Calculated properties

GaP, gallium-site antimony (Sb_Ga), defect charge of 0 | DFT (r2SCAN) (remark: such values missed their lab check, which had only other elements; one k-point can split like atoms by about 0.3 eV) | initial-state ΔE_B(P 2p) w.r.t. perfect crystal (avg. of 3 atoms at r = 2.6 Å from defect center, lower-valued of 2 site types at this r): -0.19 eV | P 2p BE shift vs. defect-free bulk in the initial-state approximation (single atom 2.6 Å from the defect centre, higher-valued of 2 environments at this distance): 0.48 eV | ΔE_B(Ga 2p) relative to the perfect crystal (initial state, mean of 3 atoms 3.6 Å from the defect centre): 0.02 eV | ΔE_B(Ga 2p) relative to the perfect crystal (initial state, mean of 6 atoms 4.0 Å from the defect centre): -0.11 eV | ΔE_B(Ga 2p) relative to the perfect crystal (initial state, mean of 3 atoms 4.1 Å from the defect centre): 0.18 eV